Simulation summary

Q: What does r2SCAN ΔSCF give for the V_Ga–V_As center in zinc-blende GaAs (F-43m, cubic) (charge 0, atom: As with 3 Ga at 2.41 to 2.44 Å, 2.2 Å from the defect) (remark: such values missed their lab check; one k-point can split like atoms by about 0.3 eV)?
A: The As 3d core-level shift relative to the perfect crystal is -0.76 eV, the As 3d initial-state CLS vs. defect-free bulk is -0.74 eV and the final-state contribution to the As 3d core-level shift relative to the perfect crystal is -0.02 eV.